Calculated properties

We ran DFT-r2SCAN on LaNi$_{3}$Au$_{2}$ (P6/mmm) and found that its density is 11.6 g/cm³.

We ran r2SCAN+rVV10 on C6H8N2NiO4S (Cmcm) and found that its density is 2.34 g/cm³.

When Ba$_{2}$MnGaS$_{5}$ (Cmc2$_{1}$) is calculated with r2SCAN+rVV10, the density is 4.24 g/cm³.

We ran DFT-r2SCAN on Ag2AuGe (F-43m) (remark: elastically unstable) and found that its density is 11.4 g/cm³.

When Ba$_{2}$Pt$_{4}$Bi$_{3}$Sb (P-4m2) is calculated with r2SCAN+rVV10, the density is 11.7 g/cm³.

We ran DFT-r2SCAN on Sc$_{5}$In$_{3}$ (P6$_{3}$/mcm) and found that its density is 4.95 g/cm³.

We ran DFT-r2SCAN on CsIF$_{2}$ (P6$_{3}$/mmc) and found that its density is 3.75 g/cm³.

We ran r2SCAN+rVV10 on LaTe$_{2}$ (Pma2) and found that its density is 6.81 g/cm³. Measurements on LaTe2 (Fe2As structure, P4/nmm) find a density of 6.82 g/cm³.